Computed values

Q: What does r²SCAN+rVV10 give for methoxo(methyl)bis(methylcyclopentadienyl)hafnium adsorbed on a full inhibitor layer of trimethoxy(propyl)silane (bound by Si(nPr)(OMe)3 → SiC5H13O2* + CH2O* + ½ H2; 2.0 per nm²), less one molecule per cell, on bare W(110) (1.48 nm² cell) (remark: the reference layer relaxed to a lower form)?
A: The shortest C–W distance between the molecule and the surface (C in the molecule, W in the surface) is 2.16 Å, the z(Hf, precursor) − z(top heavy atom, undisturbed layer) is -0.6 Å and the Q_Bader(adsorbate) is -1.10 e.